Ni (Fm-3m), B migration by the interstitial mechanism, ferromagnetic, under 1 bar each of B2H6 and H2, as if the solution stayed dilute and no compound formed; PBEsol + harmonic transition-state theory on rescaled RPBE geometries and vibrations (remark: the same calculation in RPBE missed its lab check on diffusivities; beyond the dilute limit, so only a formal value); log₁₀ of the permeability Φ (atoms m⁻¹ s⁻¹) at 100 °C: 7.6; log₁₀ of the permeability Φ (atoms m⁻¹ s⁻¹) at 400 °C: 16.9; log₁₀ of the permeability Φ (atoms m⁻¹ s⁻¹) at 800 °C: 21.3
Pt (platinum) (Fm-3m, No. 225), interstitial P diffusion, PH3/H2 atmosphere at 1 bar per gas, treated as a dilute solid solution with no compound precipitation; r2SCAN+rVV10 + harmonic transition-state theory on rescaled r2SCAN geometries and vibrations (remark: not checked against measurements; run without spin, though r2SCAN would give the crystal moments; the small cell strains the saddle, raising its energy); log₁₀ of the permeability Φ (atoms m⁻¹ s⁻¹) at 100 °C: 2.0; log₁₀ of the permeability Φ (atoms m⁻¹ s⁻¹) at 400 °C: 11.4
WC (P-6m2), Br migration by the interstitial mechanism, at rest Br takes a site of C and pushes that atom out, in the fastest direction, within the (001) plane, under 1 bar of Br2, as if the solution stayed dilute and no compound formed; r2SCAN+rVV10 + harmonic transition-state theory on rescaled r2SCAN geometries and vibrations (remark: not checked against measurements; the small cell strains the interstitial, raising its energy; the small cell strains the saddle, raising its energy; one saddle of the network is mostly a move of host atoms, with an assumed prefactor; a lower path may have been missed); log₁₀ of the permeability Φ (atoms m⁻¹ s⁻¹) at 100 °C: -214.5; log₁₀ of the permeability Φ (atoms m⁻¹ s⁻¹) at 400 °C: -111.3; log₁₀ of the permeability Φ (atoms m⁻¹ s⁻¹) at 800 °C: -63.3
NiSi (nickel monosilicide) (Pnma, No. 62), interstitial Br diffusion, kick-out configuration with Br in place of Si at the energy minimum, transport along the fastest axis [010], 1 bar Br2 atmosphere, hypothetical dilute solution with no compound forming; r2SCAN + harmonic transition-state theory (remark: not checked against measurements; the small cell strains the interstitial, raising its energy; the small cell strains the saddle, raising its energy; one saddle of the network is mostly a move of host atoms, with an assumed prefactor; reaching this path from the most stable site may cost more); log₁₀ of the permeability Φ (atoms m⁻¹ s⁻¹) at 100 °C: -83.9; log₁₀ of the permeability Φ (atoms m⁻¹ s⁻¹) at 400 °C: -38.9; log₁₀ of the permeability Φ (atoms m⁻¹ s⁻¹) at 800 °C: -18.0
WN (tungsten mononitride) (Pm-3m, No. 221), interstitial Ar diffusion, Ar_N at rest (N ejected), p(Ar) = 1 bar, infinite dilution, compound formation suppressed; r2SCAN+rVV10 + harmonic transition-state theory on rescaled r2SCAN geometries and vibrations (remark: not checked against measurements; the lowest interstitial has a host atom off its site, which may take a high barrier to reach; in the undisturbed crystal it would dissolve less, bind to vacancies much more strongly and perhaps move faster; the small cell strains the interstitial, raising its energy; one saddle of the network is mostly a move of host atoms, with an assumed prefactor; a lower path may have been missed; reaching this path from the most stable site may cost more); log₁₀ of the permeability Φ (atoms m⁻¹ s⁻¹) at 100 °C: -158.1; log₁₀ of the permeability Φ (atoms m⁻¹ s⁻¹) at 400 °C: -80.9; log₁₀ of the permeability Φ (atoms m⁻¹ s⁻¹) at 800 °C: -45.1
AuAl2 (purple gold) (Fm-3m, No. 225), interstitial S diffusion, ground state S on an Au site with the Au atom pushed out, 1 bar S2, dilute limit, no compound formation; r2SCAN + harmonic transition-state theory (remark: not checked against measurements; the lowest interstitial has a host atom off its site, which may take a high barrier to reach; in the undisturbed crystal it would dissolve less, bind to vacancies more strongly and perhaps move faster); log₁₀ of the permeability Φ (atoms m⁻¹ s⁻¹) at 100 °C: -7.0; log₁₀ of the permeability Φ (atoms m⁻¹ s⁻¹) at 400 °C: 4.4; log₁₀ of the permeability Φ (atoms m⁻¹ s⁻¹) at 800 °C: 9.9
Nb4N3 (I4/mmm, No. 139), interstitial F diffusion, F replacing N at rest, the N atom expelled, fastest diffusion direction, almost isotropic, 1 bar HF + 1 bar H2, ideal dilute solution, no compound phase; r2SCAN + harmonic transition-state theory (remark: not checked against measurements; the lowest interstitial has a host atom off its site, which may take a high barrier to reach); log₁₀ of the permeability Φ (atoms m⁻¹ s⁻¹) at 100 °C: -46.1; log₁₀ of the permeability Φ (atoms m⁻¹ s⁻¹) at 400 °C: -17.3; log₁₀ of the permeability Φ (atoms m⁻¹ s⁻¹) at 800 °C: -3.8
Zr (P63/mmc), B migration by the interstitial mechanism, in the fastest direction, within the (001) plane, under 1 bar each of B2H6 and H2, as if the solution stayed dilute and no compound formed; r2SCAN+rVV10 + harmonic transition-state theory on rescaled r2SCAN geometries and vibrations (remark: the same calculation in r2SCAN missed its lab check on diffusivities; beyond the dilute limit, so only a formal value); log₁₀ of the permeability Φ (atoms m⁻¹ s⁻¹) at 100 °C: 18.2; log₁₀ of the permeability Φ (atoms m⁻¹ s⁻¹) at 400 °C: 22.7; log₁₀ of the permeability Φ (atoms m⁻¹ s⁻¹) at 800 °C: 24.9